[PBE0-D3(BJ)//ωB97X-D3(BJ)] pre-reactive complex of MoO₂F₂ and N₂H₄ in their gas-phase addition to form MoO(NH₂NH)(OH)F₂, singlet (remark: not checked against measurements): ΔH(298 K) relative to separated reactants = -96.8 kJ/mol
[PW6B95-D3(BJ)//ωB97X-D3(BJ) (ωB97X-V for some structures)] intermediate complex in the ligand exchange WOF₄ + BH₃ → WH(O)F₃ + BH₂F in the gas phase, singlet, with both the old and the new bonds (remark: not checked against measurements): ΔH(298 K) relative to separated reactants = -51.0 kJ/mol
[r²SCAN-D4//ωB97X-D3(BJ)] reactant complex of the gas-phase reaction Mo(cyclo[CH2CHCHCHCHCHCH])(CO)2 + B(OH)(OSiH3)2 → MoH(cyclo[CH2CHCHCHCHCHCH])(OB(OSiH3)2)(CO)2, singlet; second reactant: a molecular model of boron's hydroxyl; surface modeled: silica (remark: not checked against measurements): ΔH(298 K) relative to separated reactants = -114.0 kJ/mol
[ωB97M-V//ωB97X-D3(BJ)] reactant complex for gas-phase abstraction from WOCl₄ by CH₃ to give WOCl₃ and CH₃Cl, doublet (remark: not checked against measurements; strong spin-orbit coupling is left out): ΔH(298 K) relative to separated reactants = -21.4 kJ/mol
[ωB97M-V//ωB97X-D3(BJ)] pre-reaction complex of the gas-phase oxidative addition Rh(CH₂CHCH₂)(CO) + NH₃ → RhH(CH₂CHCH₂)(NH₂)(CO), singlet (remark: not checked against measurements): ΔH(298 K) relative to separated reactants = -115.1 kJ/mol
[r²SCAN-D4//ωB97X-D3(BJ)] the reactant complex of the gas-phase reaction Al(CH3CH(CH3)O)(CH3)2 + cyclo[OSiH2OSiH2] → Al(OSiH2OSiH2CH3)(CH3CH(CH3)O)(CH3), singlet; second reactant: a molecular model of a siloxane ring of two Si; surface modeled: silica (remark: not checked against measurements): ΔH(298 K) relative to separated reactants = -78.4 kJ/mol
[r²SCAN-D4//ωB97X-D3(BJ)] the product complex of the gas-phase abstraction TaBr5 + SiH3 → TaBr4 + SiH3Br, doublet (remark: not checked against measurements; strong spin-orbit coupling is left out): ΔH(298 K) relative to separated reactants = -100.7 kJ/mol
[PW6B95-D3(BJ)//ωB97X-D3(BJ)] intermediate complex in the ligand exchange TaBr₅ + Al(CH₃)₂Cl → TaBr₄Cl + Al(CH₃)₂Br in the gas phase, singlet, with both the old and the new bonds (remark: not checked against measurements): ΔH(298 K) relative to separated reactants = -99.7 kJ/mol
[r²SCAN-D4//ωB97X-D3(BJ)] the product complex of the gas-phase protolysis Ir(acac)3 + HCl → Ir(acac)2Cl + Hacac, singlet; Hacac: acetylacetone (enol), acac: acetylacetonate (remark: not checked against measurements): ΔH(298 K) relative to separated reactants = -28.6 kJ/mol
[ωB97M-V//ωB97X-D3(BJ)] reactant complex of the gas-phase silylation Cu(Me-amd) + Si2H6 → Cu(SiH3) + SiH3N(C(CH3)(NCH3))(CH3), singlet; Me-amd: N,N'-dimethylacetamidinate (remark: not checked against measurements): ΔH(298 K) relative to separated reactants = -100.0 kJ/mol
[r²SCAN-D4//ωB97X-D3(BJ)] product-complex minimum on the gas-phase potential energy surface for C₆H₅NH₂ + Si(OCH₃)(OSiH₃)₃ → Si(OH)(OSiH₃)₃ + C₆H₅NHCH₃, singlet; second reactant: a molecular model of a methoxy group; surface modeled: silica (remark: not checked against measurements): ΔH(298 K) relative to separated reactants = -70.0 kJ/mol
[r²SCAN-D4//ωB97X-D3(BJ)] reactant complex of the gas-phase oxidative addition Rh(EtCp) + SiH2Cl2 → Rh(SiH2Cl)(EtCp)Cl, triplet (remark: not checked against measurements): ΔH(298 K) relative to separated reactants = -179.5 kJ/mol
[PW6B95-D3(BJ)//ωB97X-D3(BJ) (ωB97X-V for some structures)] the product complex of the gas-phase ligand exchange WCl5 + Zn(C2H5)2 → W(C2H5)Cl4 + Zn(C2H5)Cl, doublet (remark: not checked against measurements; strong spin-orbit coupling is left out): ΔH(298 K) relative to separated reactants = -156.0 kJ/mol
[PW6B95-D3(BJ)//ωB97X-D3(BJ)] reactant complex in the gas-phase reaction of CH₃CH₂SH with Si(O)(OSiH₃)₂ to give Si(OH)(OSiH₃)₂(SCH₂CH₃), singlet; second reactant: a molecular model of a silanone, which is an Si=O; surface modeled: silica (remark: not checked against measurements): ΔH(298 K) relative to separated reactants = -86.5 kJ/mol
[r²SCAN-D4//ωB97X-D3(BJ)] product complex of the gas-phase reaction Mo(N(CH3)2)4 + HOSiH2OSiH2OH → Mo(OSiH2OSiH2OH)(N(CH3)2)3 + HN(CH3)2, singlet; second reactant: a molecular model of a pair of neighbouring silanols; surface modeled: silica (remark: not checked against measurements): ΔH(298 K) relative to separated reactants = -92.1 kJ/mol
[PW6B95-D3(BJ)//ωB97X-D3(BJ)] intermediate complex in the ligand exchange TiBr₄ + Al(CH₃)₃ → Ti(CH₃)Br₃ + Al(CH₃)₂Br in the gas phase, singlet, with both the old and the new bonds (remark: not checked against measurements): ΔH(298 K) relative to separated reactants = -42.8 kJ/mol
[PW6B95-D3(BJ)//ωB97X-D3(BJ)] the reactant complex of the gas-phase abstraction AlH(CH3)2 + O → Al(CH3)2 + OH, triplet (remark: not checked against measurements): ΔH(298 K) relative to separated reactants = -164.3 kJ/mol
[r²SCAN-D4//ωB97X-D3(BJ)] product complex (PC) for the ligand exchange AlF₃(g) + Al(C₂H₅)₃(g) → Al(C₂H₅)F₂(g) + Al(C₂H₅)₂F(g), singlet (remark: not checked against measurements): ΔH(298 K) relative to separated reactants = -232.7 kJ/mol
[PW6B95-D3(BJ)//ωB97X-D3(BJ)] the reactant complex of the gas-phase abstraction Rh(Me-amd)(CO)2 + OH → Rh(CH3NC(CH3)NCH2)(CO)2 + H2O, doublet; Me-amd: N,N'-dimethylacetamidinate (remark: not checked against measurements): ΔH(298 K) relative to separated reactants = -106.2 kJ/mol
[PBE0-D3(BJ)//ωB97X-D3(BJ)] initial complex formed between PtCl₂(CO)₂ and CH₃OH in the gas phase before protolytic cleavage to Pt(CH₃O)Cl(CO)₂ and HCl, singlet (remark: not checked against measurements): ΔH(298 K) relative to separated reactants = -23.2 kJ/mol
[PBE0-D3(BJ)//ωB97X-D3(BJ)] reactant complex of the gas-phase abstraction MoH2Cp2 + CH3 → MoHCp2 + CH4, doublet (remark: not checked against measurements): ΔH(298 K) relative to separated reactants = -6.0 kJ/mol
[r²SCAN-D4//ωB97X-D3(BJ)] reactant complex of the gas-phase reaction CH3C(O)OH + Si(OH)(OSiH3)3 → H2O + Si(OSiH3)3(OC(O)(CH3)), singlet; second reactant: a molecular model of a lone silanol; surface modeled: silica (remark: not checked against measurements): ΔH(298 K) relative to separated reactants = -44.6 kJ/mol
[PW6B95-D3(BJ)//ωB97X-D3(BJ)] reactant complex for gas-phase abstraction from ZrCl₄ by SiH₃ to give ZrCl₃ and SiH₃Cl, doublet (remark: not checked against measurements): ΔH(298 K) relative to separated reactants = -29.0 kJ/mol
[r²SCAN-D4//ωB97X-D3(BJ)] pre-reaction complex of the gas-phase oxidative addition Pt(CH₃)₂ + H₂O → PtH(CH₃)₂(OH), singlet (remark: not checked against measurements): ΔH(298 K) relative to separated reactants = -50.2 kJ/mol